Compound, Case, Method, Si-H bond length within the adsorbate [Å]
SiH4 adsorbed on Si-terminated PtSi(011) (axes b < a < c) precovered with 3.8 CH2CHCH2 per nm², 1.58 nm² surface supercell, rev-vdW-DF2, 1.49